Calculated properties

Crystal  Case  Functional  Remark  Core-level O 1s binding-energy shift (relative to O bonded to C and Hf in gaseous Hf(OiPr)4) [eV]  Initial-state part of the O 1s shift (relative to O bonded to C and Hf in gaseous Hf(OiPr)4) [eV]  Final-state (screening) part of the O 1s shift (relative to O bonded to C and Hf in gaseous Hf(OiPr)4) [eV]
α-cristobalite SiO$_2$(101) slab with single (Q3) silanols at a coverage of 4.9 nm⁻²  O atom (in C12H29HfO4; bonded to H, C and Hf; donating an H bond to O) of reacted Hf(OiPr)4 (turned into C12H29HfO4 (with H from the slab, on O)), coverage 0.61 × 10¹⁴ cm⁻²  r²SCAN ΔSCF on r²SCAN+rVV10 geometries  not checked against measurements; other products may be lower  2.02  1.99  0.03